W$_{2}$Re$_{6}$B (tungsten rhenium boride) in P$\bar{3}$m1, #164 by r2SCAN meta-GGA → E$_{form}$ 0.09 eV/atom
TlCuCdSiS4 in P31 by r2SCAN meta-GGA → E$_{form}$ -0.65 eV/atom
ZrTaMn2Ni4Sb4 in I-4 by r2SCAN meta-GGA → E$_{form}$ -0.43 eV/atom
H<sub>6</sub>Mn<sub>2</sub>Y in F-43m by r2SCAN meta-GGA → E$_{form}$ -0.38 eV/atom
Hf2Ta2C3Se2 in P-3m1 by r2SCAN+rVV10 → E$_{form}$ -0.97 eV/atom
Al4SnGeSb4 in R3m by r2SCAN+rVV10 → E$_{form}$ -0.16 eV/atom
In$_{4}$GaN$_{5}$ (indium gallium nitride) in P2$_{1}$, #4 by r2SCAN+rVV10 → E$_{form}$ -0.24 eV/atom
SrBeSi (strontium beryllium silicide) in P6$_{3}$/mmc, #194 by r2SCAN+rVV10 → E$_{form}$ -0.34 eV/atom
W$_{3}$Mg$_{3}$Si$_{4}$O$_{10}$S$_{6}$F$_{2}$ in Cm, #8 by r2SCAN+rVV10 → E$_{form}$ -2.47 eV/atom
Nb$_{9}$AuIn intermetallic in I4mm, #107 by r2SCAN meta-GGA → E$_{form}$ -0.03 eV/atom
HgBaKSbO$_{6}$ in F$\bar{4}$3m, #216 by r2SCAN+rVV10 → E$_{form}$ -1.47 eV/atom
Cu$_{4}$Mo$_{5}$O$_{17}$ (copper molybdenum oxide) in P$\bar{1}$, #2 by r2SCAN meta-GGA → E$_{form}$ -1.72 eV/atom
Y4SiSe3 in R-3m by DFT (PBEsol) → E$_{form}$ -1.63 eV/atom
Ag$_{3}$Ge$_{2}$Si$_{3}$P$_{6}$ in I$\bar{4}$3m, #217 by r2SCAN meta-GGA → E$_{form}$ -0.15 eV/atom
Ge2Si in P42/ncm by r2SCAN meta-GGA → E$_{form}$ 0.05 eV/atom
LiBO2 in I-42d by HSE06 hybrid DFT → E$_{form}$ -2.49 eV/atom [expt.: LiBO2 (P21/c): formation enthalpy = -1032.2 kJ/mol (298.15 K)]
Cs2Zn5As4 in Cmcm by r2SCAN meta-GGA → E$_{form}$ -0.41 eV/atom
Ni$_{2}$PO$_{4}$F in C2/c, #15 by r2SCAN+U → E$_{form}$ -2.05 eV/atom
1T-NbSe2 in P-3m1 by r2SCAN+rVV10 → E$_{form}$ -0.96 eV/atom
SnBi$_{3}$Sr$_{2}$Ba$_{2}$O$_{12}$ in R3, #146 by r2SCAN+rVV10 → E$_{form}$ -2.15 eV/atom
Zr2Rh in I4/mmm by DFT (PBEsol) → E$_{form}$ -0.56 eV/atom
K5Te in Pmmn by r2SCAN meta-GGA → E$_{form}$ -0.49 eV/atom
rhodium vanadate in P2$_{1}$, #4, spin-paired calculation by r2SCAN+U → E$_{form}$ -1.73 eV/atom
Tl$_{2}$Ni$_{2}$O$_{7}$ (thallium nickel oxide) in Fd$\bar{3}$m, #227 by r2SCAN+U → E$_{form}$ -0.78 eV/atom